DFT results

Within PBEsol, antiperovskite Mn3GaC (nonmagnetic calculation) is found to have a N(E) within ~0.4 eV of E_F of 1.536 states/eV per atom and an energy referenced to the solution from a ferromagnetic initial guess of 135.4 meV per Mn atom.
Within PBEsol, HfMoSi (space group Pnma, orthorhombic) (shear strain of +4.5% between the [010] and [001] directions) is found to have a N(E) within ~0.4 eV of E_F of 0.433 states/eV per atom, a strain energy of 13.44 meV per atom and a shearing stress (τ) of 5.923 GPa.
Within PBE, Mo7CrN8 (space group Cm, monoclinic) is found to have a N(E) within ~0.4 eV of E_F of 0.439 states/eV per atom.
NbRe3S6Se2 (space group P3m1) was studied in PBE+D3(BJ), where its N(E) within ~0.4 eV of E_F equals 0.755 states/eV per atom and its near-E_F spin polarization equals 1.17 %.
NbWS2Se2 (space group P3m1, trigonal) was studied in PBE+D3(BJ) (remark: doubtful), where its N(E) within ~0.4 eV of E_F equals 0.381 states/eV per atom.
GaIn2B3Sb6 (space group P3m1, trigonal) was studied in PBEsol, where its N(E) within ~0.4 eV of E_F equals 0.251 states/eV per atom.
CoFePt6 (space group I4/mmm, tetragonal) was studied in PBE, where its N(E) within ~0.4 eV of E_F equals 1.151 states/eV per atom and its largest on-site spin moment equals 3.219 Bohr magnetons.
Li3TiAl2O6 (space group C2/m, monoclinic) was studied in LDA+U (remark: doubtful), where its N(E) within ~0.4 eV of E_F equals 0.296 states/eV per atom and its near-E_F spin polarization equals 93.94 %.
Ti3ReS4Se4 (space group P-6m2) was studied in PBE+D3(BJ), where its N(E) within ~0.4 eV of E_F equals 0.445 states/eV per atom.
Ga7N3As3P (space group R3m) was studied in LDA, where its N(E) within ~0.4 eV of E_F equals 0.106 states/eV per atom.
AlB7P8 (space group Imm2) (at 1.5 GPa) was studied in optB88-vdW, where its N(E) within ~0.4 eV of E_F equals 0.051 states/eV per atom.
TaNbC2 (space group P-6) was studied in PBE, where its N(E) within ~0.4 eV of E_F equals 0.533 states/eV per atom.